Simulation summary

Calculations on the reaction Si-F + HCl → Si-Cl + HF of one molecule with one Si-F bond in fluorinated silica glass (SiOF) at 7 at.% F (simulated as Si₃₆F₈O₆₈) (at one 1.58 Å bond picked for a low transition state, with the attacked Si bonded to F at 1.58, O at 1.61, O at 1.61 and O at 1.61 Å, and the leaving F to 1 Si, at the transition state) with r2SCAN+rVV10 (remark: the glass is a bond-switching model) yield a magnitude of the imaginary frequency with all other glass atoms fixed of 361 cm-1, a Si(attacked)–F(leaving) distance of 1.86 Å, a Si(attacked)–Cl(molecule) distance of 2.38 Å, a Cl(molecule)–H(transferred) distance of 1.58 Å and a distance d(F–H) between the leaving and transferred atoms of 1.12 Å.

With r2SCAN+rVV10, we obtain for the reaction Si-O + HF → Si-F + H-O of one molecule with one Si-O bond in SiO₂ with an amorphous structure (transition state for attack on a representative 1.63 Å Si–O bond, attacked Si coordinated by 4 O, leaving O by 2 Si at 128° to that bond) (remark: a learned potential made the glass) a magnitude of the imaginary frequency with all other glass atoms fixed of 355 cm-1, a Si(attacked)–O(leaving) distance of 1.79 Å, a Si(attacked)–F(molecule) distance of 1.97 Å, a F(molecule)–H(transferred) distance of 1.29 Å and a distance d(O–H) between the leaving and transferred atoms of 1.10 Å.

Calculations on the reaction Si-O + NH3 → Si-NH2 + H-O of one molecule with one Si-O bond in Si₃₀C₁₀O₅₅H₃₀ supercell representing OSG (SiCOH) with 1 terminal methyl per 3 Si (at one 1.63 Å bond picked for a low product, with the attacked Si bonded to 3 O and 1 C, and the leaving O to 2 Si at an angle of 151° to the bond, at the transition state) with r2SCAN+rVV10 (remark: the glass is a bond-switching model) yield a magnitude of the imaginary frequency with all other glass atoms fixed of 77 cm-1, a Si(attacked)–O(leaving) distance of 2.30 Å, a Si(attacked)–N(molecule) distance of 1.86 Å, a N(molecule)–H(transferred) distance of 1.10 Å and a distance d(O–H) between the leaving and transferred atoms of 1.46 Å.

Calculations on the reaction Si-H + NH3 → Si-NH2 + H2 of one molecule with one Si-H bond in a-SiCN:H with 39 at.% H (modeled as Si₃₆N₂₂C₂₈H₅₄) (at one 1.49 Å bond picked as typical, with the attacked Si bonded to 1 H and 3 C, and the leaving H to 1 Si, at the transition state) with r2SCAN+rVV10 (remark: the glass is a bond-switching model) yield a magnitude of the imaginary frequency with all other glass atoms fixed of 1074 cm-1, a Si(attacked)–H(leaving) distance of 1.96 Å, a Si(attacked)–N(molecule) distance of 1.90 Å, a N(molecule)–H(transferred) distance of 1.16 Å and a H(leaving)–H(transferred) distance of 1.22 Å.

With r2SCAN+rVV10, we obtain for the reaction Si-H + NH3 → Si-NH2 + H2 of one molecule with one Si-H bond in hydrogenated amorphous SiC with 42 atomic percent hydrogen (simulated as Si₄₀C₄₄H₆₀) (at one 1.49 Å bond picked as typical, with the attacked Si bonded to 1 H, 2 C and 1 Si, and the leaving H to 1 Si, at the transition state) (remark: the glass is a bond-switching model) a magnitude of the imaginary frequency with all other glass atoms fixed of 1346 cm-1, a Si(attacked)–H(leaving) distance of 1.82 Å, a Si(attacked)–N(molecule) distance of 1.88 Å, a N(molecule)–H(transferred) distance of 1.28 Å and a H(leaving)–H(transferred) distance of 1.04 Å.

Calculations on the reaction Ge-O + H2 → Ge-H + H-O of one molecule with one Ge-O bond in GeO₂ with an amorphous structure (transition state for attack on a representative 1.74 Å Ge–O bond, attacked Ge coordinated by 4 O, leaving O by 2 Ge at 126° to that bond) with r2SCAN+rVV10 (remark: a learned potential made the glass; reducing the cations instead may be far more favourable) yield a magnitude of the imaginary frequency with all other glass atoms fixed of 1328 cm-1, a Ge(attacked)–O(leaving) distance of 1.92 Å, a Ge(attacked)–H(attacking, from the molecule) distance of 1.79 Å, a H(attacking)–H(transferred) distance of 1.03 Å and a distance d(O–H) between the leaving and transferred atoms of 1.22 Å.

Calculations on the reaction P-O + HF → P-F + H-O of one molecule with one P-O bond in BPSG with an atomic ratio B:P:Si = 3:2:14 (modeled as Si₂₈B₆P₄O₇₅) (at the saddle point for cleavage of one representative 1.57 Å bond between the attacked P, bound to 4 O, and the leaving O, bridging 1 P and 1 Si at 134°) with r2SCAN+rVV10 (remark: the glass is a bond-switching model; other bonds change too; the highest of 2 saddles; the H passes by way of another atom; a higher saddle may lie on the way) yield a magnitude of the imaginary frequency with all other glass atoms fixed of 123 cm-1, a P(attacked)–O(leaving) distance of 2.24 Å, a P(attacked)–F(molecule) distance of 1.56 Å, a F(molecule)–H(transferred) distance of 3.19 Å and a distance d(O–H) between the leaving and transferred atoms of 1.55 Å.

With r2SCAN+rVV10, we obtain for the reaction B-C + NH3 → B-NH2 + H-C of one molecule with one B-C bond in amorphous SiBCN with 8% H (modelled as Si28B24N54C8H10) (at one 1.55 Å bond picked as typical, with the attacked B bonded to 2 N and 1 C, and the leaving C to 2 B and 2 Si at angles of 99°, 111° and 118° to the bond, at the transition state) (remark: the glass is a bond-switching model) a magnitude of the imaginary frequency with all other glass atoms fixed of 1304 cm-1, a B(attacked)–C(leaving) distance of 2.06 Å, a B(attacked)–N(molecule) distance of 1.53 Å, a N(molecule)–H(transferred) distance of 1.36 Å and a distance d(C–H) between the leaving and transferred atoms of 1.36 Å.

Calculations on the reaction Si-CH3 + H2 → Si-H + CH4 of one molecule with one Si-CH3 bond in OSG network (SiCOH) of composition Si₂₂C₂₂O₃₃H₆₆ with as many CH3 groups as silicon atoms (transition state of attack on Si (linked to 3 O, 1 C) with C leaving (linked to 3 H, 1 Si, at 110°/111°/113° to the bond), for one representative linkage of 1.84 Å) with r2SCAN+rVV10 (remark: the glass is a bond-switching model; other bonds change too) yield a magnitude of the imaginary frequency with all other glass atoms fixed of 1218 cm-1, a Si(attacked)–C(leaving) distance of 2.19 Å, a Si(attacked)–H(attacking, from the molecule) distance of 1.68 Å, a H(attacking)–H(transferred) distance of 1.14 Å and a distance d(C–H) between the leaving and transferred atoms of 1.34 Å.

With r2SCAN+rVV10, we obtain for the reaction Si-O + HF → Si-F + H-O of one molecule with one Si-O bond in Si₂N₂O with an amorphous structure (TS, one typical site with d(Si–O) = 1.61 Å and ∠Si–O–Si = 122° before reaction, attacked Si bound to 3 O + 1 N, leaving O to 2 Si) (remark: a learned potential made the glass; other bonds change too; the highest of 2 saddles; the attacked bond doesn't fully break) a magnitude of the imaginary frequency with all other glass atoms fixed of 333 cm-1, a Si(attacked)–O(leaving) distance of 1.67 Å, a Si(attacked)–F(molecule) distance of 2.64 Å, a F(molecule)–H(transferred) distance of 1.31 Å and a distance d(O–H) between the leaving and transferred atoms of 1.14 Å.